DFT results

formula & symmetry & case & expt. & functional & result \\
\hline
Br1 I1 Na4 Sb2 Sn2 & R3m, #160 & (11-20) surface & - & r2SCAN+rVV10 & surface energy 0.52 J/m² \\
MgTi4N4 & I4/m & - & - & r²SCAN & volume 10.7 Å³ per atom \\
Ac1 Cd1 O1 P1 & P4/nmm, #129 & temperature: 300, mass of: Ac, mass: 138.9 & - & Boltzmann equation in r2SCAN, with Ac's mass set to 138.9 & mean lattice thermal conductivity at 300 K by the Boltzmann equation in r2SCAN, with one element's mass changed 6.74 W/(m K); lattice thermal conductivity in its best direction at 300 K by the Boltzmann equation in r2SCAN, with one element's mass changed 8.43 W/(m K); lattice thermal conductivity in its worst direction at 300 K by the Boltzmann equation in r2SCAN, with one element's mass changed 3.36 W/(m K); ratio of the best direction's lattice thermal conductivity to the worst's at 300 K by the Boltzmann equation in r2SCAN, with one element's mass changed 2.51; mean lattice thermal conductivity with one isotope of each element at 300 K by the Boltzmann equation in r2SCAN, with one element's mass changed 6.83 W/(m K); mean width of the phonons, as a share of their frequency, at 300 K by the Boltzmann equation in r2SCAN, with one element's mass changed 1.76 % \\
ε-TaN & P-62m, #189 & (10-11) surface & TaN (phase not stated): work function 4.3 eV (film, approximate, gate metal) & r²SCAN & work function 4.01 eV \\